When dicobalt hexacarbonyl tert-butylacetylene adsorbed on bare α-quartz SiO2(0001), closed by siloxane bridges (intact molecule, surface coverage 0.70 nm^-2) is calculated with r2SCAN+rVV10, the shortest nonbonded distance from adsorbate H to surface O is 2.37 Å and the largest change in C-C bond length on adsorption is 0.010 Å.